Calculated properties

BiAsO$_3$ [P2$_1$/c] by DD-RSH-CAM with spin-orbit coupling → calculated DD-RSH-CAM direct–fundamental gap difference E$_g$,dir − E$_g$ 0.35 eV
RbCu$_2$VTe$_4$ [Ama2] by r2SCAN+rVV10 → net magnetization 0.00 μB per atom